DFT results

* FeCoPt (I4mm), (100) surface, 6.7 Å film: HSE12s total magnetic moment per atom 2.02 μ_B/atom